Computed values

crystal & symmetry & theory & remark & enthalpy of mixing ΔH$_{mix}$ from the Fm-3m end members KF and LiF [meV/atom] \\
\hline
KLi5F6 & C2/m & HSE06 & doubtful: the cell and its end members may not have kept one structure & 116.2 \\